Simulation summary

| Formula | Space group | Functional | Bulk modulus [GPa] |
|---|---|---|---|
| Al2B4N5As | R3, No. 146 | DFT (PBEsol) | 201 |
| BiAlTe3 | P21/m | DFT (PBEsol) | 32 |